Calculated properties

According to r2SCAN-D4//ωB97X-D3(BJ), the formation of the CHFI⁺/I⁻ ion pair in electron collisions with free CHFI2 molecules (remark: not checked against measurements) has a thermochemical onset at 0 K of 7.12 eV.
At the PBEsol on r2SCAN geometries level, substitutional Ir on the W site in amorphous W36Si14N50 (mean over sites) (remark: not checked against measurements; a learned potential made the glass; some hops don't start from their lowest state; some hops end in hardly any well; only 2 sites gave a value; sites were chosen for an easy hop of the host's atom) shows a vacancy-hop activation energy relative to W self-diffusion (migration barrier difference minus binding energy) of -0.17 eV.
At the RPBE + defect scattering theory level, interstitial fluorine (F_i) in tungsten (space group Im-3m) (remark: spin-orbit coupling would change it) shows a residual resistivity per atomic percent in the dilute limit of 10.0 μΩ cm per at.%.
According to optB88-vdW//r2SCAN+rVV10, MoCl5 adsorbed on a full inhibitor layer of butanethiol (bound by BuSH → C4H9S* + ½ H2; 5.9 per nm²), less one molecule per cell, on Mo (110), bare (1.54 nm² cell) (remark: not checked against measurements; it binds more strongly between the inhibitors; the adsorbed precursor is ionized, so this holds only at about one per cell) has a molecular adsorption energy (negative if bound) of -1.92 eV.
According to PBEsol on r2SCAN geometries, one impact of a neutral 6.8 eV Xe atom on clean (111)-oriented platinum surface (incident at 45° from the normal, on a line that passes 0.89 Å from Pt at the top and 1.11 Å from Pt at the top, slab at 0 K, at the moment of the greatest force on the projectile) (remark: not checked against measurements; one trajectory, not a mean) has a P.E. w.r.t. the resting slab and a non-interacting projectile of 2.83 eV.
At the r2SCAN on r2SCAN+rVV10 geometries level, a surface Ti atom (bonded to H and 8 Si, and to C of the adsorbate; level with the adsorbate-free surface's top heavy atom; one of 2 alike) beside intact adsorbed GaEt3 on bare C54-TiSi2(001) (coverage 0.64 per nm²) (remark: the thin slab distorts; the surface is metastable, as it has a lower form; at best metastable, as a reacted form is lower) shows a ground-state Bader charge of Ti of 1.25 e and a QTAIM charge of Ti in the presence of the core hole, including the hole's charge of 0.85 e.
According to RPBE//rev-vdW-DF2, AlF adsorbed on Al/Rh-terminated RhAl(110) (remark: the same calculation in rev-vdW-DF2 missed its lab check on binding energies) has a Gibbs adsorption energy within the harmonic approximation at 200 °C and 10 Pa of -1.43 eV, a Gibbs adsorption energy within the harmonic approximation at 300 °C and 10 Pa of -1.19 eV and a Gibbs adsorption energy within the harmonic approximation at 400 °C and 10 Pa of -0.96 eV.
At the PBE0-D3(BJ)//ωB97X-D3(BJ) level, the gas-phase dissociation GeCl2(thf) → GeCl2 + THF (thf: tetrahydrofuran) (remark: not checked against measurements) shows a BDE at 0 K of 0.78 eV.
At the PBEsol on r2SCAN+rVV10 geometries level, a freestanding Hf0.5Zr0.5O2 membrane with (111) faces and 3 cation layers, derived from the polar oIII polymorph (Pca2_1) (polar axis c, Hf and Zr in alternate planes, with 4 H2O taken up on each face per 45 Å² cell) (remark: not checked against measurements; includes the effect of the field from its faces' net charge) shows a surface excess energy per unit area relative to the parent crystal and gaseous H2O at 0 K, averaged over both sides of -0.342 J m-2 and an excess energy over the bulk monoclinic (P21/c) polymorph and free H2O molecules at 0 K of -106.1 meV per cation.
According to r2SCAN+rVV10, WF6 adsorbed on fluorinated bixbyite Y2O3(111), with 3.1 bridging F per nm² (coverage 0.52 per nm², intact) has a shortest F(adsorbate)-Y(surface) bond length of 2.40 Å, a shortest W(adsorbate)-O(surface) bond length of 1.83 Å and a largest Δr(W–F) upon adsorption of 0.163 Å.
According to DFT-r2SCAN, an O atom (bonded to 1 Ga and 2 Zn; to 1 Ga and 3 Zn without the defect; 1.86 Å from the defect) at interstitial H (charge +1; as a hydroxyl; nearest metals Zn at 2.2 Å, Ga at 2.4 Å, Zn at 2.6 Å, Zn at 2.7 Å and In at 2.7 Å) in non-crystalline InGaZnO4 formed by cooling at 270 kelvin per picosecond (remark: such values missed their lab check; a learned potential made the glass) has a ¹⁷O quadrupolar coupling constant C_Q of -5.12 MHz and an EFG asymmetry parameter η of 0.82.
At the DFT-PBEsol level, (Li, Ti)-codoped w-GaN with Li on 4.17% and Ti on 8.33% of cation sites (stress-free, one quasi-random Ga42Ti4Li2N48 cell, single domain) (remark: not checked against measurements) shows an elastic stiffness constant C11 of 311 GPa, an elastic stiffness constant C12 of 123 GPa, an elastic stiffness constant C13 of 98 GPa, an elastic stiffness constant C33 of 334 GPa and an elastic stiffness constant C44 of 82 GPa.
According to transition-state theory on r2SCAN+rVV10, tricarbonyl(1,3-cyclohexadiene)ruthenium adsorbed on a full inhibitor layer of acetylacetone (enol) (bound by Hacac → C5H7O2* + ½ H2; 3.4 per nm²) on bare (100) face of TiN (1.78 nm² cell, gas at 10 Pa) (remark: not checked against measurements; its electronic state is in doubt; with estimated vibrations) has a log10(equilibrium coverage) of the molecularly adsorbed species at 250 °C, as a fraction of sites and with reactions neglected of -9.7.
According to rev-vdW-DF2, the reaction CH2C(C)CO* → CH2CC* + CO* on Ru(10-15) (remark: not checked against measurements) has a reaction energy relative to isolated adsorbed species, without coadsorbate interactions of -0.95 eV.
At the r2SCAN+rVV10 level, polar o-HfO2 with 12.5% of the cations replaced by Fe and 3.12% of the O sites left vacant as compensation (stress-free, one quasi-random Hf28Fe4O62 cell, single domain, axis 1 the long one and 3 along the polarization as counted from fluorite) (remark: not checked against measurements) shows a piezoelectric coefficient e33 of -1.14 C/m2, a piezoelectric coefficient e31 of -1.40 C/m2, a piezoelectric coefficient e32 of -1.25 C/m2, a piezoelectric coefficient e15 of -0.14 C/m2 and a piezoelectric coefficient e24 of 0.48 C/m2.
At the DFT-PBEsol level, the band of the Si-H stretch of SiH bonded to Ge and two Si (one mode per cell) at the reacting site after the step SiH4(g) → SiH3* + H* (at the two atoms of one dimer (bare Si and bare Ge)) on Si (001) (2×1 phase, H-capped elsewhere) (2.4 nm² cell) (remark: not checked against measurements; the product may have lower forms) shows an infrared intensity I_⊥ (per cell, field perpendicular to the surface plane) of 11 km/mol.
According to DFT-HSE06, CsCl-type CdLu (space group Pm-3m) (r2SCAN structure) has a ρ₀λ product (constant mean free path approximation) of 12.3 ×10⁻¹⁶ Ω m².
At the r2SCAN-D4/SMD//B3LYP-D4 level, the aqueous ZrF3-OZr(OH)3 + HF2⁻ reaction (Zr–O cleavage, ZrO2 cluster model) (3 further explicit waters, etchant at 1 mol/L, a path on which the metal first binds the new group) (remark: this method missed its lab check; includes the metal's uptake of water; the metal may hold too few waters; forms with a further bridge, which can be much lower, were left out) shows an IM3 free energy (ΔG) measured from the separate reactants at 25 °C with a new group other than water attached to the metal before bond cleavage of -172.6 kJ/mol, a free energy of the Zr–O bond-breaking transition state TS4 relative to the isolated reactants at 25 °C of -127.0 kJ/mol and a Gibbs free energy of the product complex relative to the separated reactants at 25 °C of -161.2 kJ/mol.
According to DFT-r2SCAN, an O atom (neighbours Ga at 1.86 Å (which has 4 O), Zn at 2.04 Å (5 O), In at 2.18 Å (6 O), In at 2.46 Å (6 O)) in a-In–Ga–Zn–O with cation ratio In:Ga:Zn = 2:1:1 (defect-free, quenched sample 7) (remark: not checked against measurements; a learned potential made the glass) has an O 1s BE shift (initial state only) vs. mean O BE of the defect-free film of -0.37 eV.
At the B3LYP-D4/C-PCM level, the transition state in the aqueous oxidation of the Si-H bond of Si(AsH2)(SiH3)(OH)-H (a cluster model of silicon with arsenic) by peracetic acid (3 further explicit waters, etchant at 1 mol/L, one-step oxidation; at this point: Si-O forms, H-O forms, Si-H breaks, O-O breaks and H transfer) shows a Si–H_LG distance (LG: leaving group) of 1.544 Å, an imag. freq. (abs. value) of 551 1/cm, an interatomic distance r(Si-O) for the developing bond of 1.876 Å and an angle between the incoming and leaving groups at the reaction center of 61 °.
At the PBE0-D3(BJ)//ωB97X-D3(BJ) level, the gas-phase dissociative ionization e⁻ + MoCl3(OMe) → MoCl3 + OCH3⁺ (rearranged) + 2 e⁻ (remark: not checked against measurements) shows a thermochemical onset at 0 K of 10.52 eV.
According to ωB97M-V//r2SCAN+rVV10, the ligand transfer F* + GeCl4 → Cl* + GeFCl3, which hands Cl to a top Hf atom (originally bonded to 5 F and 3 O) on F-covered monoclinic HfO2(-111), 18.3 F atoms/nm² (1.31 nm² cell) (remark: r2SCAN+rVV10 missed its lab check on barriers; the starting site has a lower form; the surface is metastable, as it has a lower form) has an E(TS) − E(adsorbed state) of 1.04 eV, a transition state energy with respect to the separated reactants of 0.52 eV and a backward barrier from the adsorbed product state of 0.44 eV.
According to detailed balance with unit sticking on r2SCAN+rVV10//rev-vdW-DF2, CoCp(CO)2 adsorbed on Co/Si-terminated CoSi2(110) (remark: the same calculation in rev-vdW-DF2 missed its lab check on binding energies) has a common logarithm of the desorption rate coefficient k_des in s⁻¹ at 200 °C of -3.9, a common logarithm of the desorption rate coefficient k_des in s⁻¹ at 300 °C of -0.1 and a common logarithm of the desorption rate coefficient k_des in s⁻¹ at 400 °C of 2.6.
At the DFT-r2SCAN level, a Zn atom (neighbours O at 1.98, 2.00, 2.01 and 2.18 Å; nearest metal Zn at 2.71 Å; 3.96 Å from the defect) at interstitial H (charge 0; as H on metal; nearest metals Zn at 1.7 Å, Zn at 1.7 Å, Ga at 2.9 Å, Zn at 3.0 Å and Zn at 3.1 Å) in amorphous Ga-Zn oxide (Ga:Zn = 1:5) (remark: a learned potential made the glass; the structure isn't a minimum in HSE06; the isotropic part lacks core polarization; this form is never the stable one in HSE06) shows an isotropic ⁶⁷Zn hyperfine coupling constant of -6.9 MHz, a principal ⁶⁷Zn hyperfine coupling constant of smallest magnitude of -5.8 MHz, a principal value of A(⁶⁷Zn) with the second-largest magnitude of -7.2 MHz and a largest-magnitude principal component of the zinc-67 hyperfine interaction of -7.8 MHz.
According to scalar-relativistic LDA, a single gas-phase pair of neutral Li atoms (lowest electronic state found, head-on collision, by centre-of-mass energy) (remark: not checked against measurements) has a closest-approach distance at 1 eV of 1.600 Å, a closest-approach distance at 3 eV of 1.281 Å, a closest-approach distance at 10 eV of 0.843 Å, a closest-approach distance at 30 eV of 0.589 Å, a closest-approach distance at 100 eV of 0.3636 Å and a closest-approach distance at 300 eV of 0.1957 Å.
At the vdW-DF2 level, SiMe3(OH) adsorbed on bare Cu(111) (coverage 1.14 per nm², intact) (remark: the same calculation in r2SCAN+rVV10 missed its lab check) shows an energy of adsorption, negative when adsorption is favorable of -0.46 eV.
At the BEEF-vdW + harmonic transition-state theory on rescaled rev-vdW-DF2 geometries and vibrations level, H diffusion toward the bulk at the tetragonal MoSi2(112) surface with Si termination (1.2 H atoms/nm², from its most stable site on the surface to that up to 2.15 Å deep, no tunneling) (remark: not checked against measurements) shows a base-10 logarithm of the rate constant in s⁻¹ at 200 °C of -6.8, a base-10 logarithm of the rate constant in s⁻¹ at 300 °C of -3.3 and a base-10 logarithm of the rate constant in s⁻¹ at 400 °C of -0.9.
According to r2SCAN+rVV10, t-Hf0.5Zr0.5O2:Al (P42/nmc) with 12.5% Al on the cation sublattice and 3.12% charge-compensating V_O on the O sublattice (stress-free, one quasi-random Hf14Zr14Al4O62 cell) (remark: the tetragonal cell is distorted, and is tetragonal only on average) has a Born effective charge Z* of Al (average) of 3.18 e, a Born effective charge Z* of Hf (average) of 5.16 e, a Born effective charge Z* of Zr (average) of 5.25 e and a Born effective charge Z* of O (average) of -2.55 e.
At the r2SCAN+rVV10 level, the reaction MoO2Br* + H2 → MoHOBr(OH)* on amorphous SiO2 with 4.1 OH per nm² plus the O-MoO2Br* groups left by O-H* + MoO2Br2 → O-MoO2Br* + HBr (1.45 nm² cell) (remark: not checked against measurements; one patch of a glass that a learned potential made; the slab has a lower form) shows a reaction energy to the adsorbed products, relative to the separated reactants of -0.04 eV.
At the PBE0-D3(BJ)//ωB97X-D3(BJ) level, dissociative electron attachment to gas-phase ZrF(OH)3 yielding Zr(OH)3⁻ + F (remark: not checked against measurements) shows a thermochemical onset at 0 K of 6.33 eV.
At the PBE0-D3(BJ)/SMD//B3LYP-D4 with 12 explicit outer waters level, the aqueous ligand substitution [Sn(OH)4(H2O)2] + H4SiO4 → [Sn(H3SiO4)(OH)3(H2O)2] + H2O (ligand, in any protonation state: silicate) (remark: not checked against measurements, and ωB97M-V/SMD's mean absolute error on binding constants is 1.8 log units) shows a log_10 K (25 °C) of -0.1.
According to DFT-r2SCAN, an O atom (bonded to 5 In; to 4 In without the defect; 3.98 Å from the defect) at interstitial H (charge +1; as a hydroxyl; nearest metals In at 2.6 Å, In at 2.6 Å, In at 2.9 Å, In at 3.0 Å and In at 3.2 Å) in non-crystalline In2O3 (remark: not checked against measurements; a learned potential made the glass; without the cell's charged background, about 0.2 eV higher per unit of positive charge; with the core hole its sign may differ) has an O 1s BE shift (initial state only) vs. mean O BE of the defect-free film of 0.18 eV and an initial-state ΔBE(O 1s) vs. the same atom without the defect of 0.08 eV.